First-principles data

Compound  Case  Theory  Remark  Segregation energy from the same defect in bulk Si (negative if bound) [eV]
diffusion of the pair of substitutional As and a vacancy on Si sites along the Σ19 (331)[1-10] symmetric tilt grain boundary in diamond-cubic Si  charge 0  r2SCAN  not checked against measurements  -0.99